DFT results

DFT (r2SCAN) predicts that Ga<sub>4</sub>AlP<sub>2</sub>N<sub>3</sub> (space group Cm) (remark: doubtful: it includes the strain energy of another functional's geometry) has a ΔH<sub>mix</sub> relative to Ga<sub>4</sub>AlP<sub>5</sub> (Imm2) and Ga<sub>4</sub>AlN<sub>5</sub> (Imm2) of 222.3 meV/atom.